Ce6Mg23P (cerium magnesium phosphide) (Fm-3m, no. 225); r²SCAN; m(Ce) 1.06 μB; m(P) -0.04 μB
F5 O1 Tl2 W1 (I4mm, no. 107); r²SCAN+U+rVV10; m(W) 0.37 μB; m(O) -0.06 μB